Crystal & System & Functional & Remark & out-of-plane IR intensity per cell [km/mol] \\
\hline
α-cristobalite SiO2(101) slab bearing 4.9 single silanols (≡Si-OH) per square nanometer of surface & band of the skeletal bend at C bonded to three C and Ru (the 3rd highest in wavenumber of 4 such; 2 modes per cell) at the reacting site after the step O-H* + Ru(EtCp)(dmpd) → O-Ru(dmpd)* + EtCpH (dmpd = 2,4-dimethylpentadienyl), 1.6 nm² per periodic cell & DFT-PBEsol & not checked against measurements; the product may have lower forms & 11 \\